First-principles data

r2SCAN+rVV10 predicts that Ba2PH (space group P21/c) has an electrons per atom (filled shells, Ba 5p) of 6.0, a band centre from the valence band top (filled shells, Ba 5p) of -13.03 eV, an electrons per atom (filled shells, P 3p) of 5.0, a band centre from the valence band top (filled shells, P 3p) of -0.75 eV, an electrons per atom (filled shells, H 1s) of 1.6 and a band centre from the valence band top (filled shells, H 1s) of -2.72 eV.

r2SCAN+rVV10 shifted to the HSE06 gap gives C4H14O8P2Zn (space group C2/c) an onset of direct absorption at 1 per μm of 7.29 eV, a theoretical onset above band gap of 0.11 eV, an onset of direct absorption at 10 per μm of 7.96 eV, a direct absorption at 589 nm of 0.00 per μm and an efficiency of an ideal solar cell 0.5 μm thick by direct absorption of 0.0 %.

r2SCAN+rVV10 predicts that C26H28O2S4 (space group P-1) has an elastic constant (C24) of -3.5 GPa, an elastic constant (C25) of -3.7 GPa, an elastic constant (C26) of 0.9 GPa, an elastic constant (C34) of -1.6 GPa, an elastic constant (C35) of -4.9 GPa and an elastic constant (C36) of 4.8 GPa.

r²SCAN predicts that CaCu2GaF8 (space group C2/m) has an elastic constant (C46) of 5.7 GPa.